1. AlRh2Mg (P4/mmm, tetragonal): MACE-MPA-0 (machine-learned potential) isotropic shear modulus μ (Hill approximation) 85.47 GPa, VRH Young's modulus 214.2 GPa, elastic stiffness constant C11 263.6 GPa, elastic stiffness constant C12 91.00 GPa, elastic stiffness constant C13 94.23 GPa, elastic stiffness constant C33 217.4 GPa
2. TlSe-type KInS2 (I4/mcm): GGA-PBEsol conduction-band effective mass 0.28 mₑ
3. Ga2Al4SbAs5 (R3, rhombohedral): GGA-PBEsol conduction-band effective mass 0.07 mₑ
4. ordered Cd0.25Zn0.75O (R-3m, rhombohedral): GGA-PBEsol (remark: doubtful: the gap is so narrow that the bands may be inverted) conduction-band effective mass 0.16 mₑ
5. MgCuAs (P63/mmc): r²SCAN E_f -0.4 eV atom⁻¹
6. stannite SnZnCu2S4, uniaxial strain ε = +1.5% along [100]: PET-OMat-S (machine-learned potential) energy relative to the unstrained structure 0.714 meV atom⁻¹, uniaxial stress (tension positive) 0.753 GPa
7. PtZr2S2Se4 (P3m1, trigonal): r2SCAN+rVV10 K_0 40 GPa
8. Al3NiCoRu (P4mm, tetragonal): r²SCAN volume 12 Å³/atom